First-principles data

YBS₃ (space group R32, No. 155)
functional: HSE06
theoretical electronic band gap: 2.89 eV

RbYBeF6 (space group P21/m)
functional: r2SCAN
theoretical electronic band gap: 8.44 eV

CuYPbSe₂S (space group Cmcm, No. 63)
functional: DD-r2SCANH with spin-orbit coupling
theoretical electronic band gap: 1.95 eV

TaSr₂SbO₆ (space group C2/m, No. 12)
functional: HSE06
theoretical electronic band gap: 2.42 eV

NaNbSi₂O₇·3H₂O (space group P1, No. 1)
functional: HSE06
theoretical electronic band gap: 5.42 eV

KI₃Cl₂ (space group P2₁/m, No. 11)
functional: HSE06 with spin-orbit coupling
theoretical electronic band gap: 2.52 eV

BiCl₂F (space group P2₁/m, No. 11)
functional: HSE06
theoretical electronic band gap: 3.98 eV

Y2(CO3)2(SO4) (space group Fdd2)
functional: G0W0 with spin-orbit coupling
theoretical electronic band gap: 8.70 eV

Rb2TeI2Cl4 (space group P-1)
functional: r2SCAN+rVV10
theoretical electronic band gap: 2.08 eV

NaAs₄O₆Br (space group C2/m, No. 12)
functional: HSE06
theoretical electronic band gap: 4.28 eV

Sr3Ga2ON2 (space group I4/mmm)
functional: r2SCAN
theoretical electronic band gap: 0.00 eV

NbTaBaO₆ (space group Pc, No. 7)
functional: DD-r2SCANH with spin-orbit coupling
theoretical electronic band gap: 4.97 eV